According to r²SCAN+rVV10, NaTl2InBr6 (R-3) has a mean Bader atomic volume of sodium of 9.3 Å3, a mean Bader atomic volume of thallium of 33.7 Å3, a mean Bader atomic volume of indium of 14.8 Å3 and a mean Bader atomic volume of bromine of 37.3 Å3.
At the DFT (r2SCAN) level, ordered ScGa2.5Al0.5 (#55) shows a C44 of 47.5 GPa, a C55 of 46.6 GPa and a C66 of 57.9 GPa.
At the DFT (r2SCAN) level, pyrochlore Ta2Cd2O7 shows a ⟨q_Bader⟩(Cd) of 1.36 e, a ⟨q_Bader⟩(Ta) of 3.08 e and a ⟨q_Bader⟩(O) of -1.27 e.
At the DFT (r2SCAN) level, AuPtSr2N (#123) shows a C11 of 112 GPa, a C12 of 28.4 GPa, a C13 of 45.2 GPa, a C33 of 267 GPa, a C44 of 25.2 GPa and a C66 of 24.9 GPa.
At the DFT (r2SCAN) level, Cr2CoPt8 (C2/m) shows a ρ × λ (worst axis) of 20.9 ×10⁻¹⁶ Ω m².
According to r²SCAN+rVV10, PuTlSiS4 (#2) has a formation energy of -1.3 eV/atom.
At the r²SCAN+rVV10 level, MgLa3Sr3Te8 (#166) shows an imaginary part of the dielectric constant due to interband transitions at 0.5 eV of 0.11, an imaginary part of the dielectric constant due to interband transitions at 0.75 eV of 0.07, an imaginary part of the dielectric constant due to interband transitions at 1 eV of 0.67, an imaginary part of the dielectric constant due to interband transitions at 1.25 eV of 0.56, an imaginary part of the dielectric constant due to interband transitions at 1.5 eV of 1.0 and an imaginary part of the dielectric constant due to interband transitions at 2 eV of 0.20.
At the DFT (r2SCAN) level, HgAg2Rb3F9 (#164) shows an average volume per atom of 17 Å3/atom.
According to r²SCAN+rVV10, C8H13NO5S (#36) has a hole mass parallel to the c-axis of 1.8 m₀ and a mh* along b of 2.6 m₀.
At the r²SCAN+rVV10 level, NpCa2Cs2S6 (#12) shows a ⟨q_Bader⟩(Cs) of 0.82 e, a ⟨q_Bader⟩(Ca) of 1.51 e, a ⟨q_Bader⟩(Np) of 2.04 e and a ⟨q_Bader⟩(S) of -1.12 e.
At the r²SCAN + SOC level, Pd2RhV2 (#139) shows an orbital moment per V atom (M ∥ c) of -0.008 μ_B and a V orbital moment for magnetization along [110] of -0.006 μ_B.
At the DFT (r2SCAN) level, Mo5NbTa2 (#139) shows a real part of the dielectric constant at a wavelength of 633 nm of -3.3 and an ε2 at 633 nm of 21.